{"formula": "Ta2AsP", "sg": "Imm2", "xc": "PBE", "remark": "doubtful: it includes the strain energy of another functional's geometry", "formation energy [eV atom⁻¹]": -0.69}
{"formula": "B6P5N", "sg": "P31m", "xc": "PBEsol", "remark": "doubtful: it includes the strain energy of another functional's geometry", "formation energy [eV atom⁻¹]": -0.44}